amorphous SiO2 with 4.1 OH per 100 Å² of surface, reaction [C2H3O2]* + Mo(PhEt)2 → [C2H3O2]Mo(PhEt)* + PhEt (Mo(PhEt)2 = bis(ethylbenzene)molybdenum) at a full inhibitor layer of acetic acid (bound by AcOH + OH* → C2H3O2* + H2O; 3.4 per nm²), less one molecule per cell,, 1.45 nm² cell, gas at 10 Pa | transition-state theory on HSE06-D3(BJ)//r²SCAN+rVV10 (remark: not checked against measurements; a structure isn't fully relaxed; from a constrained structure, not a true saddle; one patch of a glass that a learned potential made; the constraint may raise the top; the products lie above the transition state; the slab has a lower form; with estimated vibrations) | Arrhenius activation energy for reaction from the adsorbed state (250 °C): 1.82 eV | log10[k(250 °C)/s⁻¹] for the adsorbed precursor state reacting: -4.8
amorphous Si3N4 with surface densities of 4.3 NH2 and 4.3 NH per nm², reaction NH2* + HexSH → C6H13S* + NH3 (HexSH = hexanethiol), 1.16 nm² cell, gas at 10 Pa | transition-state theory on r²SCAN+rVV10 (remark: this method missed its lab check on sticking probabilities; a higher saddle may lie on the way; its edge-sharing tetrahedra may be unusually reactive; one patch of a glass that a learned potential made; the slab has a lower form) | Arrhenius activation energy for reaction from the adsorbed state (250 °C): 1.04 eV | log10(A / s⁻¹) for the reaction from the adsorbed state at 250 °C: 11.5 | log10[k(250 °C)/s⁻¹] for the adsorbed precursor state reacting: 1.5 | decadic logarithm of the reverse reaction rate constant, k in s⁻¹, at 250 °C: 10.6 | log10 of the probability of reaction per gas-surface collision at 250 °C: -9.1